First-principles data

With HSE06 on r2SCAN+rVV10 geometries, we obtain for an anatase TiO$_{2}$ supercell of 12 formula units containing 4 P substituted for Ti and 1 Ti vacancy (lowest arrangement found, stress-free) (remark: the same calculation in r2SCAN+rVV10 missed its lab check; the rutile cell is partly reconstructed; the anatase cell is partly reconstructed; these methods wrongly put other TiO2 phases below rutile) a total energy referenced to the rutile polymorph of 88.6 meV per formula unit.
Calculations on anatase-type TiO$_{2}$ with Ti-site co-doping by 2 Al and 1 Mo per 16 formula units (lowest arrangement found, stress-free) with LDA (remark: the same calculation in r2SCAN+rVV10 missed its lab check; these methods wrongly put other TiO2 phases below rutile) yield a total energy referenced to the rutile polymorph of 2.7 meV per formula unit.
Calculations on α-PbO2-type TiO2 with 1 Mg for Ti and 2 Sb for Ti in 16 formula units (lowest arrangement found, stress-free) with LDA (remark: the same calculation in r2SCAN+rVV10 missed its lab check; the rutile cell can't hold a distortion that may lower it; these methods wrongly put other TiO2 phases below rutile; the α-PbO2-type cell's phonons weren't tested) yield a total energy referenced to the rutile polymorph of -15.7 meV per formula unit.
Calculations on α-PbO$_{2}$-type TiO$_{2}$ with 1 In and 1 P both substituting for Ti per 16 formula units (lowest arrangement found, stress-free) with LDA (remark: the same calculation in r2SCAN+rVV10 missed its lab check; these methods wrongly put other TiO2 phases below rutile; the α-PbO2-type cell's phonons weren't tested) yield a total energy referenced to the rutile polymorph of -18.0 meV per formula unit.
With HSE06 on r2SCAN+rVV10 geometries, we obtain for an anatase TiO$_{2}$ supercell of 16 formula units with 1 Sb substituting for Ti and 1 N for O (lowest arrangement found, stress-free) (remark: the same calculation in r2SCAN+rVV10 missed its lab check; these methods wrongly put other TiO2 phases below rutile) a total energy referenced to the rutile polymorph of -77.8 meV per formula unit.
Calculations on anatase TiO2 with 1 B for Ti and 1 F for O in 16 formula units (lowest arrangement found, stress-free) with r2SCAN+rVV10 (remark: this method missed its lab check; the rutile cell can't hold a distortion that may lower it; these methods wrongly put other TiO2 phases below rutile) yield a total energy referenced to the rutile polymorph of 25.6 meV per formula unit.
With HSE06 on r2SCAN+rVV10 geometries, we obtain for Ce-substituted brookite TiO$_{2}$ (1 Ce replacing Ti per 16 formula units) (stress-free) (remark: the same calculation in r2SCAN+rVV10 missed its lab check; the rutile cell can't hold a distortion that may lower it; these methods wrongly put other TiO2 phases below rutile; the brookite cell's phonons weren't tested) a total energy referenced to the rutile polymorph of -54.3 meV per formula unit.
With LDA, we obtain for anatase TiO$_{2}$ with 1 Ti replaced by Zn plus 1 Zn interstitial per 16 f.u. (lowest arrangement found, stress-free) (remark: the same calculation in r2SCAN+rVV10 missed its lab check; the rutile cell can't hold a distortion that may lower it; these methods wrongly put other TiO2 phases below rutile) a total energy referenced to the rutile polymorph of -15.1 meV per formula unit.